Simulation summary

Q: What does r2SCAN+SOC give for a neutral Te vacancy (site 1 of 2) in Cd5S2Te3 [Imm2] (30-atom cell, from the pure elements) (remark: doubtful: it includes the strain energy of another functional's geometry)?
A: The E<sub>f</sub> is 2.68 eV.